According to DFT-r2SCAN, Cu3AsTe4 (I-42m, no. 121) has a bulk elastic modulus of 57 GPa. At the DFT-r2SCAN level, K2Ga2Sb2O7 (P-3, no. 147) shows a bulk elastic modulus of 46 GPa. At the r2SCAN+rVV10 level, Cu2CdSnTe3Se (Cm, no. 8) shows a bulk elastic modulus of 54 GPa. According to DFT-r2SCAN, NdAg8Zn4 intermetallic (I4/mmm, no. 139) has a bulk elastic modulus of 97 GPa. At the r2SCAN+U level, BaCu2O2 (barium copper oxide) (I41/amd, no. 141) shows a bulk elastic modulus of 76 GPa. At the DFT-r2SCAN level, half-Heusler VCoGe shows a bulk elastic modulus of 194 GPa. According to r2SCAN+rVV10, Zr2PtSi2 (zirconium platinum silicide) (Immm, no. 71) has a bulk elastic modulus of 179 GPa. According to DFT-r2SCAN, Ruddlesden-Popper Sr3Fe2O6 (I4/mmm, no. 139) has a bulk elastic modulus of 120 GPa.